Computed values

gaseous MoMe5, name: pentamethylmolybdenum / binary-encounter-Bethe (BEB) theory on Hartree-Fock orbitals with an ωB97M-V threshold (remark: not checked against measurements; Hartree-Fock's electronic state may differ from DFT's) / electron collisional ionisation rate coefficient in a Maxwellian plasma with kT_e = 2 eV 6.5e-16 m³/s / electron collisional ionisation rate coefficient in a Maxwellian plasma with kT_e = 3 eV 4.6e-15 m³/s / electron collisional ionisation rate coefficient in a Maxwellian plasma with kT_e = 5 eV 2.9e-14 m³/s / electron collisional ionisation rate coefficient in a Maxwellian plasma with kT_e = 10 eV 1.5e-13 m³/s